Calculated properties

At the HSE level, a complex of an Y-on-Hf substitution and a Zr-on-Hf substitution in ferroelectric orthorhombic HfO2 shows a binding energy (positive if they attract) (Y_Hf(0) + Zr_Hf(0) → Y_Hf–Zr_Hf(0)) of 0.00 eV and a binding energy (positive if they attract) (Y_Hf(-1) + Zr_Hf(0) → Y_Hf–Zr_Hf(-1)) of 0.01 eV.